Crystal, Symmetry, Case, Method, Remark, Result
wet-etch step in which H3PO4 in water breaks the Al-N bond of the AlN cluster model Al(OH)2(H2O)-NH2, -, "extra explicit waters: 3, etchant: 1 M, path: new group binds to the metal first", r²SCAN-D4/SMD//B3LYP-D4, "this method missed its lab check; the metal has fewer neighbors than in many solids, so may react far more easily than its film; the metal may hold too few waters; ωB97M-V's barriers on metals are below measured ones", "ΔG‡ at 25 °C (maximum rise in G from the reactants or any prior minimum) 41.3 kJ mol⁻¹; log₁₀(k_TST/s⁻¹) per bond (25 °C, [etchant] = 1 M) 5.6"
cubic aluminium arsenide, -, "aluminum antisite on the arsenic site (Al_As), total spin moment of 2 μB in the +2 charge state and 3 μB in the +1 charge state", hybrid DFT (HSE06), one charge is never the lowest (negative U), (2+/+) level relative to the valence band maximum 0.07 eV; (2+/+) level's depth below the conduction band minimum 2.02 eV
NH3* dissociation to NH2* and H* on the PhEt-covered Mo(321) surface (1.2 PhEt/nm²), -, "1.67 nm² cell, PhEt: ethylbenzene", optB88-vdW//rev-vdW-DF2, the same calculation in rev-vdW-DF2 missed its lab check on clean surfaces' barriers, "reaction barrier measured from the adsorbed reactant 0.59 eV; E_a,rev (from separately adsorbed products) 2.04 eV"
"HfN (100) surface, bare before adsorption, with 9.8 × 10¹⁴ F atoms/cm² adsorbed", -, simulation cell with a 0.81 nm² cross-section parallel to the surface, RPBE//r²SCAN+rVV10, "a rebuilt layer, which a real surface needn't reach; r2SCAN+rVV10's magnetism here may be an artefact", "Φ 4.95 eV; modification-induced work function change, ΔΦ 2.73 eV"
amorphous In-Ga-O with In:Ga = 1:5, -, "O atom (of a hydroxyl; neighbours Ga at 1.93 Å (which has 4 O), Ga at 2.03 Å (5 O), In at 2.46 Å (6 O); H at 0.997 Å; 1.0 Å from the defect) at interstitial H (charge +1; as a hydroxyl; nearest metals Ga at 2.5 Å, In at 2.6 Å, Ga at 2.6 Å, Ga at 2.7 Å and In at 2.8 Å), spectral broadening 1 eV, measured ZnO peak used as the energy calibration standard", r²SCAN with a full core hole, not checked against measurements; a learned potential made the glass, "O K-edge XANES peak height (absolute cross section, peak 1 of 2) 1.06 Mb; O K-edge XAS peak cross-section (peak 2 of 2) 1.48 Mb"
zinc-blende GaP, F-43m, "Nb on Ga's site, charge +1, spin 1/2, about D2d symmetry, nucleus: Nb with 4 P at 2.42 Å, part of the defect and with the most spin", DD-PBE0 on HSE06 geometries, "transition-metal guests' couplings missed their lab check; much of the isotropic part may be the PAW potential's error; the PAW potential put a test molecule's isotropic part far off; the orbital term is left out, and may be large", ⁹³Nb isotropic hyperfine coupling constant -55.6 MHz
H-covered InN(0001), -, "reaction Al(CH3)3(g) + H* → Al(CH3)2* + CH4(g) (exchange with a surface group; the molecule's C atom bonds to the surface group's H atom, and the rest of the molecule stays on the surface) at a surface In atom, H on three top atoms in four, 1.30 nm² cell", RPBE//r²SCAN+rVV10, not checked against measurements; a carrier lies partly on the slab's underside; the barrier may be largely the molecule's release from another site, "surface reaction barrier from the adsorbed reactant, E_act 1.05 eV; apparent barrier referenced to separated reactants 0.89 eV"
non-polar orthorhombic (Pbcn) HfO2 with Ti on 6.25% of the cation sites, -, "clamped to the polar phase's (001) plane at +2% biaxial strain, in its own lowest orientation, one quasi-random Hf30Ti2O64 cell", DFT (r2SCAN), not checked against measurements, "energy difference from the polar Pca2_1 film, E − E_film(Pca2_1) 77.8 meV per formula unit"
interstitial B at the Σ5 (310)[001] symmetric tilt grain boundary in θ-CuAl2, -, GB solute coverage = 1.1 atoms nm⁻², r²SCAN + Landauer transport, this method missed its lab check on pure metals' clean boundaries; may include another fault beside the boundary; may not be converged, change in specific resistance relative to the clean grain boundary 0.115 fΩ m²; ASR (area-specific resistance) 0.617 fΩ m²; 1 − T̄ (T̄ = mean electron transmission probability) 36.4 %; Landauer conductance per unit area 0.5895 ×10¹⁵ S/m²
"hydroxylated wurtzite ZnO(10-10), with 3.0 terminal OH, 3.0 bridging OH and 3.0 H2O per nm²", -, "etch step *Zn + *OH + HBr(g) → *Zn-Br + H2O(g) (HBr turning OH into H2O), 1.34 nm² cell", r²SCAN+rVV10, not checked against measurements; no saddle was found, "E_a from the start of the path 0.00 eV; max(E_later − E_earlier) over all pairs of states on the reaction pathway, desorption included 0.56 eV"
amorphous Ga-Zn-O with Ga:Zn = 2:1, -, "O atom (neighbours Ga at 1.88 Å (which has 4 O), Ga at 1.91 Å (4 O), Zn at 1.93 Å (3 O); 2.98 Å from the defect) at an O vacancy (charge +2; the missing O was bonded to 2 Ga and 1 Zn; nearest metals Zn at 2.6 Å, Zn at 3.0 Å, Ga at 3.1 Å, Ga at 3.2 Å and Ga at 3.6 Å)", HSE06 on r²SCAN geometries, such values missed their lab check; a learned potential made the glass, ¹⁷O C_Q 6.68 MHz; electric field gradient asymmetry parameter 0.31
"initially bare Al(100), after adsorbing 12.6 Br per nm²", -, "reaction HBr(g) → Br(surface) + 1/2 H2(g), 1.27 nm² cell", rev-vdW-DF2//r²SCAN+rVV10, "r2SCAN+rVV10 missed its lab check; a rebuilt layer, which a real surface needn't reach", mean energy of reaction for building up this coverage from zero -1.34 eV
Si dangling bond (backed by two N and one O) near the interface of SiO2 on Si3N4, -, "0.7 Å into the amorphous Si3N4 from interface 2, total charge +1, reaction: Si-H → bare Si + H on a nearby anion", r²SCAN + harmonic transition-state theory, one path at one site in one model; the reactants have a lower arrangement; only H's modes are counted; no tunnelling; not checked against measurements, k_H/k_D for the forward reaction at 125 °C 2.5; k_H/k_D for the forward reaction at 400 °C 1.9
the aqueous oxidation of the Si-Si bond of Si(SiH3)3-SiH3 (a cluster model of silicon) by H2O2 with F⁻, -, "3 further explicit waters, etchant at 1 mol/L, its parts already together, multistep oxidation", ωB97M-V/SMD//B3LYP-D4, this method missed its lab check, "Gibbs free energy of the reactant complex relative to the separated reactants at 25 °C 22.7 kJ mol⁻¹; ΔG(separated reactants → intermediate) for bond cleavage without replacement at 25 °C 32.5 kJ mol⁻¹; Gibbs energy of the second transition state relative to the separated reactants (2 Si-O bonds form, O-O breaks and H transfer, 25 °C) 86.8 kJ/mol; relative Gibbs energy of the post-reaction complex (25 °C, separated reactants as zero) -455.1 kJ mol⁻¹"
O at the Σ5 (001) twist grain boundary in fcc Rh, -, "most stable site, one solute atom per 0.72 nm²", DFT (r2SCAN), -, Voronoi atomic volume of segregated O 11.2 Å^3
inward migration of O at the mixed Ru/Si-terminated (110) surface of CsCl-type RuSi, -, "most weakly bound O adatom at a coverage of 9.6 atoms/nm² (7 per cell), the rest remaining adsorbed, from its most stable surface site to its most stable subsurface site within 2.15 Å of the surface", rev-vdW-DF2, "not checked against measurements; the layer reconstructs the surface, and other reconstructions may be lower; metastable, as a structure with another adatom moved lies lower; a whole plane shifted sideways, so it may depend on the slab's size; the saddle leads to a state with another adatom moved; not the effective barrier, as the route passes a lower minimum that would trap the atom", E_TS − E_IS without zero-point energy 1.29 eV
a-InGaZnO (In:Ga:Zn = 5:1:3), -, "O atom (neighbours Ga at 1.81 Å (which has 4 O), In at 2.10 Å (6 O), In at 2.27 Å (5 O); 3.37 Å from the defect) at an O vacancy (charge 0; the missing O was bonded to 4 In; nearest metals In at 1.8 Å, In at 1.9 Å, In at 1.9 Å, In at 3.6 Å and In at 3.7 Å)", LAK with a full core hole on r²SCAN geometries, such values missed their lab check; a learned potential made the glass, shift in the O K-edge absorption threshold with respect to the same atom without the defect 0.00 eV; E_centroid(with defect) − E_centroid(without defect) for the same atom's O K-edge absorption 0.21 eV
a-ZrO2-coated a-SiO2, -, O atom (bonded to 2 Si at 1.65 to 1.66 Å and 1 Zr at 2.37 Å; 3.6 Å from the defect's centre; 0.7 Å into the amorphous SiO2 from the interface) at interstitial H (charge +1; 0.9 Å into the amorphous ZrO2 from the interface) in a stack, hybrid DFT (HSE06), one small model of the interface; includes a wider rearrangement of the stack, net charge on O from ground-state IAO population analysis -0.90 e
amorphous HfO2 on amorphous In3GaZn2O8, -, In atom (bonded to 5 O at 2.05 to 2.25 Å; 2.4 Å from the defect's centre; 4.4 Å into the amorphous In3GaZn2O8 from the interface) at interstitial H (charge +1; 6.2 Å into the amorphous In3GaZn2O8 from the interface) in a stack, PBEsol ΔSCF on HSE06 geometries, atoms' shifts narrowly missed their lab check; one small model of the interface, ΔE_B(In 3d) referenced to the average line position inside the a-In3GaZn2O8 layer without the defect 0.40 eV; initial-state contribution to the In 3d core-level shift relative to the mean line position inside defect-free amorphous In3GaZn2O8 0.46 eV; core-hole relaxation contribution to the In 3d chemical shift vs. the defect-free a-In3GaZn2O8 interior average -0.06 eV
AlSb (aluminium antimonide), F-43m, "tensile axis ∥ [110], all other σ_ij = 0", DFT (r2SCAN), -, strain perpendicular to both the pulling direction and [001] at 30% axial extension -0.5 %
zinc-blende SiGe, F-43m, "Ag on Si's site, an ordered alloy, net spin 1 μB at charge 0 and 2 μB at charge -1", DD-r²SCAN, "the spin is unsure; such barriers missed their lab check, and real ones can be far lower", Marcus barrier for electron capture in charge state 0 0.90 eV
tungstenite (tungsten disulphide), P63/mmc, "molybdenum at the tungsten position next to a hydrogen interstitial defect (Mo_W–H_i), 2H structure with measured lattice constants, Cs-symmetric defect in charge state -1", hybrid DFT (HSE06), -, H-S bond distance at the defect site 1.428 Å
a-InGaZnO (In:Ga:Zn = 3:1:2), -, "Zn atom (bonded to 4 O; to 5 O without the defect; 2.47 Å from the defect) at an O vacancy holding two H (charge +2; as one H on metal and a hydroxyl; the missing O was bonded to 4 In; nearest metals In at 2.1 Å, In at 2.3 Å, In at 2.3 Å, In at 2.6 Å and Ga at 3.5 Å)", DFT (r2SCAN), "not checked against measurements; a learned potential made the glass; without the cell's charged background, about 0.2 eV higher per unit of positive charge; with the core hole its sign may differ", initial-state zinc 1s core-electron binding energy minus its mean value in the film without defects 0.29 eV; initial-state chemical shift of the Zn 1s XPS binding energy from the same atom's defect-free value 0.32 eV
MgZnO2 (Pmc21) with In on 6.25% of the Mg sites (1.3×10²¹ cm⁻³), -, "ordered alloy, periodic array of neutral dopants, at the undoped r2SCAN lattice, no spin-orbit coupling", HSE06 on r²SCAN geometries, not checked against measurements, n/N_D 1; calculated E_g (undoped host) 3.844 eV